Computed values

Q: What does GGA-PBE give for a slab model of the (111) surface of SrF2 (about 10 Å thick, with Cl for the outermost F)?
A: The mean distance to the nearest neighbour is 2.611 Å, the height between the outermost atoms is 9.951 Å and the distance from a replaced site to the nearest atom of the rest of the film is 2.862 Å.

Task: estimate the PBE0@PBE result for the (010) facet of Al2GeSiO7 (space group #8) (3.9 Å film) (remark: doubtful: the cell's symmetry or starting geometry may have kept it from a lower structure).
Answer: calculated band gap 3.76 eV

Q: What does GGA-PBE give for Na2CdSi (space group #216) (remark: doubtful)?
A: The density of states within about 0.2 eV of the Fermi level is 0.058 states/eV per atom.

Task: estimate the GGA-PBE result for CoPtNi2Si4 (space group #11).
Answer: density of states within about 0.4 eV of the Fermi level 0.291 states/eV per atom